First-principles data

HSE06 predicts that arsenic on the gallium site near the interface of Al2O3 on cation-terminated In0.5Ga0.5As(001) (depth 9.3 Å in In0.5Ga0.5As from interface 2, between its lower cation-terminated (001) face and Al2O3) (remark: one site in one model; this method missed its lab check) has a (+2/+1) charge transition level above the VBM of In0.5Ga0.5As of 0.14 eV and a (+1/0) charge transition level above the VBM of In0.5Ga0.5As of 0.45 eV.